Computed values

Formula & Symmetry & Case & Functional & Remark & Electron effective mass [m₀] \\
\hline
Ca1 H4 K2 & I4/mmm & - & DFT-LDA & - & 0.87 \\
Al4PAsSb2 & I-42m & - & GGA-PBEsol & - & 0.31 \\
Ba2 Mg1 S4 Sr1 & P2/m & - & GLLB-SC & - & 0.48 \\
C4 F4 S3 & P-1 & - & rVV10 & doubtful & 2.41 \\
Cd1 Ga1 Ge1 In1 N4 & I-4 & under uniaxial strain of -2% in the [100] direction & GGA-PBEsol & - & 0.09 \\
H8 Si1 & I-4m2 & - & GLLB-SC & doubtful & 1.19 \\
C6Br4O6Ru2 & C2/m & +1.2% shear strain between [100] and [010] & r2SCAN+D3(BJ) & doubtful & 3.26 \\
AlAsSiS & P3m1 & +1% biaxial strain in the (0001) plane, other dimensions held & r2SCAN+D3(BJ) & - & 0.55 \\
Mg1 Pb1 Te4 Zn2 & Amm2 & - & EV93 & - & 0.22 \\
Cd1 Mg1 O4 Sn2 & Pmm2 & - & DFT-LDA & doubtful & 1.12 \\
urea (CH$_4$N$_2$O) & - & external pressure of 6 GPa & rVV10 & - & 0.71 \\
MgBe3Se4 & P-43m & -1.5% biaxial strain in the (001) plane & rSCAN & - & 0.41 \\
Hf1 S3 Se1 Zr1 & Pm & - & r2SCAN+D3(BJ) & doubtful & 0.65 \\
monoclinic gallium sesquisulfide & - & applied [001]–[010] shear of +1.12% & DFT-LDA & - & 0.25 \\
Cu2 S5 Y2 Zn1 & Cm & - & GGA-PBEsol & - & 0.48 \\
arsenic pentachloride (AsCl$_5$) & C2/m & external pressure of 1 GPa & TASK & - & 0.67 \\
La1 Mn1 O6 Sb1 & P312 & external pressure of 3 GPa & HISS & doubtful & 1.90 \\
Ba3 Ca1 Hf2 O8 & P-3m1 & - & r2SCAN meta-GGA & - & 0.44 \\
Al2 As2 Sr1 & R-3m & - & r2SCAN meta-GGA & - & 0.33 \\
Ca2SiS4 & P21/m & on the lattice of Sr2SiS4 & HSE06 hybrid DFT & - & 0.86 \\
strontium hexafluorotitanate (SrTiF$_6$) & Fm-3m & - & r2SCAN meta-GGA & doubtful & 5.63 \\
As3 B5 N1 P1 & Imm2 & - & TASK & - & 0.30 \\
Ge2 In1 O7 Sc1 & C2 & at the lattice parameters of YScGe$_2$O$_7$ & revTPSS & - & 0.35 \\
C$_{18}$H$_{10}$Cl$_2$O$_2$S$_2$ & P2$_1$/c & - & r2SCAN+D3(BJ) & - & 1.58 \\